Simulation summary

- CaMnO2 (C2/c): r²SCAN+U net magnetization 0.0 μB per atom
- RbAu2SbP2 (C2/c): r²SCAN+rVV10 bulk modulus B 41 GPa
- CsTlO2 (P63/mmc): r²SCAN+rVV10 atomic volume 18 Å³/atom
- TaTe (R3m): DFT (r2SCAN) net magnetization 0.0 μB per atom
- silicon arsenide (P63/mmc): DFT (r2SCAN) enthalpy of formation -0.1 eV per atom
- NaCuFe2Se4 (I-4): r²SCAN+rVV10 net magnetization 0.0 μB per atom
- bismuth arsenide (Fm-3m): DFT-PBE D_calc 8.59 g/cm3, ΔE vs. competing phases 47 meV per atom, E_coh per atom 2.73 eV per atom, DOS at the Fermi level 0.071 per eV per atom
- ScNiP (Pnma): DFT (r2SCAN) modulus of elasticity in shear 97 GPa, elastic modulus 242 GPa
- LiPdF3 (R3c): hybrid DFT (HSE06) calculated bandgap 4.0 eV
- CsPaS3 (P63/mmc): hybrid DFT (HSE06) calculated bandgap 2.2 eV
- W5FeB4 (P4/m): DFT-PBE enthalpy of formation -0.3 eV per atom
- potassium hexachlororuthenate(IV) (Fm-3m): DFT-PBE atomic volume 27 Å³/atom
- NaBrF2 (I-4m2): DFT-PBE net magnetization 0.0 μB per atom
- Ba2ReO4 (I4/mmm): hybrid DFT (HSE06) site magnetic moment (max.) 1.33 Bohr magnetons, magnetic polarization J 0.00 T
- Li2EuNbO2N2 (Fmm2): DFT (r2SCAN) D_calc 5.51 g/cm3, E_coh per atom 5.24 eV per atom
- yttrium(III) telluride (Fddd): DFT-PBE D_calc 5.26 g/cm3, ΔE vs. competing phases -91 meV per atom, E_coh per atom 4.57 eV per atom
- Ag3TaS4 (P-43m): hybrid DFT (HSE06) calculated bandgap 2.8 eV
- K3NbS4 (I-43m): DFT (r2SCAN) D_calc 2.41 g/cm3, ΔE vs. competing phases 34 meV per atom, E_coh per atom 4.03 eV per atom
- RhSbAs (P21/c): DFT (r2SCAN) D_calc 8.41 g/cm3, ΔE vs. competing phases -24 meV per atom, E_coh per atom 4.18 eV per atom [lab value: density = 8.55 g/cm³ (arsenopyrite, 298 K)]
- Fr2TlBr5 (P4/mmm): r²SCAN+rVV10 net magnetization 0.0 μB per atom
- Ni2(BO3)(CO3) (P-1): DFT (r2SCAN) net magnetization 0.3 μB per atom
- AlCl2F (C2/m): optB86b-vdW enthalpy of formation -2.3 eV per atom
- AgBiTe2 (R-3m): r²SCAN+rVV10 enthalpy of formation -0.2 eV per atom
- RbCrH2O (C2): DFT (r2SCAN) net magnetization 0.0 μB per atom
- CaNi3O6 (C2/m): DFT (r2SCAN) net magnetization 0.0 μB per atom
- Mn2SiO6 (P42/mnm): DFT (r2SCAN) site magnetic moment (max.) 2.40 Bohr magnetons, magnetic polarization J 0.00 T, energy of the lowest non-ferromagnetic order relative to the ferromagnetic state -51 meV per magnetic atom
- Ti3TaAl4 (I4/mmm): DFT-PBE D_calc 5.50 g/cm3, ΔE vs. competing phases 17 meV per atom, E_coh per atom 5.08 eV per atom, DOS at the Fermi level 0.76 per eV per atom
- Li3N (P6/mmm): hybrid DFT (HSE06) calculated minimum vertical gap between the valence and conduction bands 2.22 eV
- PbGeF6 (R-3): hybrid DFT (HSE06) atomic volume 17 Å³/atom
- Li3MnAgAs2 (I212121): DFT (r2SCAN) enthalpy of formation -0.6 eV per atom
- Rb3CuAu2Bi2 (C2/m): r²SCAN+rVV10 enthalpy of formation -0.3 eV per atom
- Si (Im-3m): DFT (r2SCAN) calculated bandgap 0.2 eV [lab value: Si (crystalline, Fd-3m): band gap = 1.1 eV]